crystal & symmetry & system & method & remark & result \\
\hline
CaNi4S4O4 & C2/m & - & DFT-LDA & - & density of states within about 0.4 eV of the Fermi level 0.492 states/eV per atom \\
Al$_2$Ga$_3$N$_4$P & R3m, No. 160 & - & DFT (PBEsol) & - & volume 12.5 Å³/atom \\
ordered BiSbSTe$_{1.5}$Se$_{0.5}$ & Cm, No. 8 & - & r2SCAN+D3(BJ) & - & volume 30.0 Å³/atom \\
W$_3$S$_8$O & Cmmm, No. 65 & - & HSE12s+SOC & doubtful: the cell and its end members may not have kept one structure & energy of mixing from WO3 and WS3 in the P6/mmm structure 213.8 meV/atom \\
Ba$_4$TeSeH$_4$ & Cmmm, No. 65 & - & SevenNet-0 (machine-learned potential) & - & formation energy -1.10 eV/atom \\
Co-Cu-Al compound CoCuAl$_2$ & Pmc2$_1$, No. 26 & - & HSE06 hybrid DFT & - & density of states within about 0.2 eV of the Fermi level 0.270 states/eV per atom \\
Pd-Cu-In-Sn compound Pd$_2$Cu$_2$InSn & I4mm, No. 107 & (110) biaxial strain, ε$_∥$ = +1.6%, ε$_⊥$ = 0 & r2SCAN+rVV10 & - & density of states within about 0.2 eV of the Fermi level 0.378 states/eV per atom; energy relative to the unstrained cell 7.185 meV/atom; mean in-plane stress, positive in tension 4.202 GPa \\
LaAgCuGa3 & P-6m2 & - & PET-MAD-S 1.6 (machine-learned potential) & - & bulk modulus 69 GPa \\
Al3InSi2S2 & C2 & - & DFT-LDA & doubtful & hole mass (harmonic mean over directions) 0.627 m_e \\
YScAlN3 & P3m1 & -1.6% uniaxial strain along [1-100] & r2SCAN meta-GGA & - & mean transverse strain 0.440 % \\
Mg2AgGaTe4 & I-42m & - & HSE06 hybrid DFT & - & lattice constant a 6.440 Å; lattice constant c 12.48 Å; density 4.727 g/cm³; mean distance to the nearest neighbour 2.699 Å; shortest distance from Mg to its first shell of neighbours 2.790 Å; longest distance from Mg to its first shell of neighbours 2.790 Å \\
W-Ru-Ag compound WRu$_2$Ag & Cmcm, No. 63 & - & TM & - & calculated band gap 0.00 eV \\